Compound; Case; Functional; Remark; Result
hexagonal lanthanum sesquioxide; Ni replacing La (NiLa), ground-state structure at each charge state q; HSE06; "the supercell may bias an open shell's anisotropy; not checked against measurements"; "lowest of the three principal elastic dipole components, charge -2, Fermi level pinned to the VBM (positive = lattice dilation) 0.7 eV; elastic dipole tensor, middle principal component, q = -2, EF at VBM, positive if the defect expands the lattice 7.0 eV; elastic dipole tensor, max. principal value (q = -2, EF at VBM, > 0 for expansion) 8.1 eV"
a-SiO2 slab with 4.1 surface OH per nm²; "reaction O-H* + MoO2Cl2 → O-MoO2Cl* + HCl at a full inhibitor layer of pinacolborane (bound by HBpin + H* → BC6H12O2* + H2; 2.8 per nm²), surface cell area 1.45 nm²"; r2SCAN+rVV10; "one patch of a glass that a learned potential made; the reference layer relaxed to a lower form; the slab has a lower form"; "length of the reacting H–Cl bond in the transition-state structure 1.38 angstrom; length of the reacting Mo–O bond in the transition-state structure 2.02 angstrom; length of the reacting O–H bond in the transition-state structure 1.45 angstrom; length of the reacting Mo–Cl bond in the transition-state structure 2.63 angstrom"
antipolar orthorhombic Pbca HfO2; epitaxially strained to the (001) plane of the polar phase at +2% biaxial strain, in its own lowest-energy orientation; r2SCAN+rVV10; -; "cell volume per cation 33.56 Å3; mean of the two in-plane normal stresses (positive in tension) 8.0 GPa"
CH3CH2C(ads) on Ru(0001); -; rev-vdW-DF2; this method missed its lab check; E_form using CH4 gas and H2 gas as references 1.32 eV
dissociative (e,2e) ionization of gas-phase La(OH) to OH⁺ and neutral La; -; PBE0-D3(BJ)//ωB97X-D3(BJ); "not checked against measurements; an atom's spin-orbit lowering may be too small"; reaction threshold energy from thermochemistry at 0 K 18.16 eV
amorphous indium zinc oxide with an atomic In:Zn ratio of 1:1; O atom (neighbours Zn at 2.01 Å (which has 4 O), In at 2.12 Å (5 O), In at 2.24 Å (5 O)), pristine, quenched model 1, 1 eV broadening, energies calibrated against the measured ZnO peak; r2SCAN with a full core hole; "not checked against measurements; a learned potential made the glass"; "O K-edge absorption cross section at the 1st of 2 peaks 1.04 Mb; X-ray absorption cross-section σ at the 2nd of 2 O K-edge peaks 0.62 Mb"
Hf(NEtMe)4 adsorbed on Si(100)-(2×1), with one H on each dimer atom; non-dissociative adsorption, θ = 0.42 nm⁻²; r2SCAN+rVV10; -; "energy cost of deforming the surface to its adsorbed geometry 0.01 eV; adsorbate contribution to the deformation energy 0.04 eV; ΔE_int of the deformed adsorbate and slab -0.76 eV; E_ads,nl (nonlocal dispersion part of the adsorption energy) -0.60 eV"
amorphous indium gallium oxide with an atomic In:Ga ratio of 1:1; O atom (bonded to 1 In and 3 Ga at 1.86 to 2.17 Å), pristine, quenched model 2; r²SCAN; "such values missed their lab check; a learned potential made the glass"; "¹⁷O quadrupolar coupling constant C_Q -3.49 MHz; quadrupole asymmetry parameter η 0.44"
amorphous InGaZnO4 (cooled at 3 K/ps); "O atom (bonded to 1 In, 1 Ga and 1 Zn; to 2 In, 1 Ga and 1 Zn without the defect; 2.91 Å from the defect) at an O vacancy holding two H (charge 0; as two H on metals; the missing O was bonded to 1 In, 1 Ga and 1 Zn; nearest metals Zn at 2.1 Å, In at 2.1 Å, Zn at 2.7 Å, Ga at 3.0 Å and Ga at 3.1 Å)"; r²SCAN; "not checked against measurements; a learned potential made the glass; with the core hole its sign may differ"; "initial-state oxygen 1s core-electron binding energy minus its mean value in the film without defects -0.22 eV; O 1s binding energy shift without final-state effects, relative to the same atom in the absence of the defect -0.61 eV"
AlN(10-10), with one NH2 on each top Al and one H on each top N, after replacing 4.3 NH2 per nm² by F; removal of one surface atom as AlF3(g), 0.93 nm² supercell; RPBE//r2SCAN+rVV10; "not checked against measurements; an upper bound"; lowest-energy removal cost among the sites examined, any ligands taken off the surface 6.06 eV
Mo (110), bare; "reaction MoO2Cl2 → MoO2Cl* + Cl* at a full inhibitor layer of butanoic acid (bound by nPrCOOH → C4H7O* + O* + ½ H2; 3.9 per nm²), surface cell area 1.54 nm²"; r2SCAN+rVV10; "not checked against measurements; the inhibitors move aside, over an unknown barrier"; ΔEr for forming the adsorbed products from the non-interacting reactants -1.45 eV
the reaction SiCl3OCH(CH3)2* → SiCl2OCH(CH3)2* + Cl* on Si-terminated C49-TiSi2(021) (axes a < c < b); -; RPBE//rev-vdW-DF2; not checked against measurements; ΔrE for separately adsorbed species -0.43 eV